DFT-r2SCAN predicts that intermetallic BaCa₂LaCu in P4/mmm has a mean Bader basin volume V_Bader of Ba of 44.2 Å³, a mean Bader basin volume V_Bader of Ca of 22.5 Å³, a mean Bader basin volume V_Bader of La of 55.2 Å³ and a mean Bader basin volume V_Bader of Cu of 53.5 Å³.

DFT-r2SCAN gives Li₆Ru₂O₇ (lithium ruthenium oxide) in P-1 a Curie-Weiss temperature θ_CW of 559 K.

r2SCAN+U predicts that Na₇Co₂O₆ (sodium cobalt oxide) in Cc has an elastic stiffness constant C11 of 69.8 GPa, an elastic stiffness constant C12 of 35.9 GPa, an elastic stiffness constant C13 of 31.0 GPa, an elastic stiffness constant C22 of 84.5 GPa, an elastic stiffness constant C23 of 35.9 GPa and an elastic stiffness constant C33 of 102 GPa.

r2SCAN+U gives Ca2FeSbO6 in P21/c a maximum sphere-projected spin moment of 4.02 Bohr magnetons and an energy by which the best altermagnetic configuration is favored over the best non-altermagnetic one of -0.4 meV per magnetic atom.